DFT results

Compound & Space group & Theory & Result \\
\hline
tetragonal trithallium lead pentabromide & - & r2SCAN+rVV10 & electron band mass 0.90 m₀ \\
MnSc$_2$PuO$_8$ & Cmmm & r2SCAN shifted to the HSE06 gap & n$_∞$ 2.47; optical dielectric constant 6.08; refractive index at 589 nm 2.78; Δn(λ → ∞) 0.442; birefringence at a wavelength of 589 nm 0.679; absorption threshold for vertical transitions at α = 1 μm⁻¹ 2.20 eV \\
Tl$_2$CeS$_3$ & C2/m & r2SCAN+rVV10 & formation enthalpy -1.25 eV/atom \\
CaUV$_2$O$_9$ & Pmn2$_1$ & DFT-r2SCAN & ΔE$_{hull}$ 0.0 meV/atom; E$_{coh}$ 6.25 eV/atom; ρ 4.24 g/cm^3; DFT+SOC formation energy -2.991 eV/atom \\
MnNi$_2$Cu & P4/mmm & DFT-r2SCAN & mean Bader basin volume V$_{Bader}$ of Mn 10.3 Å^3; mean Bader basin volume V$_{Bader}$ of Ni 11.9 Å^3; mean Bader basin volume V$_{Bader}$ of Cu 11.6 Å^3 \\
CaNi$_2$As$_2$ & I4/mmm & DFT-r2SCAN & σ$_{abs}$/V for a small spherical nanoparticle in water at λ = 400–700 nm 24 μm²/μm³; σ$_{abs}$/V for a small spherical nanoparticle in water at λ = 700–1350 nm 8.2 μm²/μm³ \\
Y2Zr3Si4 & P21/c & DFT-r2SCAN & Im ε$_{inter}$ at ħω = 3 eV 13; Im ε$_{inter}$ at ħω = 5 eV 10 \\
V$_2$MoB$_2$ & P4/mbm & DFT-r2SCAN & electric field gradient V$_{zz}$ at V -1.67 ×10²¹ V/m²; (V$_{xx}$ − V$_{yy}$)/V$_{zz}$ at the V site 0.13; magnitude of the V quadrupole coupling constant 2.10 MHz; highest-frequency V NQR line 0.450 MHz; electric field gradient V$_{zz}$ at Mo 1.92 ×10²¹ V/m²; (V$_{xx}$ − V$_{yy}$)/V$_{zz}$ at the Mo site 0.00 \\
La$_3$Ti$_2$O$_7$ & Fmmm & r2SCAN+U & cell volume per atom 13.3 Å3/atom \\
LaRu$_2$Si$_2$N & I4/mmm & DFT-r2SCAN & N_5d(E$_F$) of La in states/(eV·La atom) 0.25; N_4f(E$_F$) of La in states/(eV·La atom) 0.035; N_4d(E$_F$) of Ru in states/(eV·Ru atom) 0.41; N_3p(E$_F$) of Si in states/(eV·Si atom) 0.049; N_2p(E$_F$) of N in states/(eV·N atom) 0.027 \\
BaGa$_2$H$_2$ & P$\bar{3}$m1 & DFT-r2SCAN & magnitude of the Ga quadrupole coupling constant 11.1 MHz; highest-frequency Ga NQR line 5.55 MHz; electric field gradient V$_{zz}$ at H 0.62 ×10²¹ V/m²; (V$_{xx}$ − V$_{yy}$)/V$_{zz}$ at the H site 0.00; magnitude of the H quadrupole coupling constant 0.043 MHz; highest-frequency H NQR line 0.032 MHz \\
LaPdPtGa$_2$ & P4/nmm & DFT-r2SCAN & minimum platinum–gallium bond distance d$_{min}$ 2.49 Å; minimum palladium–gallium bond distance d$_{min}$ 2.52 Å; minimum lanthanum–gallium bond distance d$_{min}$ 3.32 Å \\